DFT results

According to PBEsol, a (100)-oriented film of CuPd2Fe (~8 Å slab cut parallel to {110} of the tetragonal parent structure, with Ni occupying the outermost Cu sites) has an electronic density of states near the Fermi level (within about 0.2 eV) of 0.961 states/eV per atom, a near-EF spin polarization of -62.32 % and a maximum spin magnetic moment on a single atom of 3.317 Bohr magnetons.

According to PBEsol, Ga2In2AsSb3 [P3m1, #156] has a stiffness matrix element C44 of 19.79 GPa, a Poisson's ratio νH in the Hill approximation of 0.291, a hardness (Vickers, empirical estimate) of 3.495 GPa, a polycrystalline longitudinal sound velocity of 3.748 km/s, a speed of sound (shear waves, polycrystal) of 2.035 km/s and a θD from elastic constants of 217.4 K.

At the HISS level, a neutral Mn vacancy defect in perovskite Mn2CrSbO6 (cell size N_atoms = 40) (remark: not the ground state) shows a computed gap between the highest occupied and lowest unoccupied levels of 2.265 eV, a total magnetization of the cell of 45 Bohr magnetons and a maximum spin magnetic moment on a single atom of 4.433 Bohr magnetons.

According to PET-OMAD-S (machine-learned potential), a (001)-oriented surface of GaNaAs [C2/m, #12] (film thickness 7.1 Å) has a surface energy γ of 0.2 J m⁻².

At the vdW-DF-cx level, the (100) surface of Au4Cu [I4/m] (6.4 Å film) (remark: doubtful) shows an electronic density of states near the Fermi level (within about 0.2 eV) of 0.322 states/eV per atom.

At the PBEsol level, a (100)-oriented surface of AlPt2CaSi [P4/nmm, #129] (film thickness 4.1 Å) shows a surface energy γ of 1.3 J m⁻².

According to PBEsol, a (0001)-oriented surface of Sn2V [P6_422, #181] (film thickness 12.1 Å) (remark: doubtful) has an electronic density of states near the Fermi level (within about 0.2 eV) of 0.883 states/eV per atom, a near-EF spin polarization of 10.05 % and a maximum spin magnetic moment on a single atom of 2.245 Bohr magnetons.

At the r²SCAN+SOC level, the (010) surface of Nb2C [Pnma] (9.2 Å film) (remark: doubtful: it includes the strain energy of another functional's geometry) shows a surface energy γ of 3.2 J m⁻².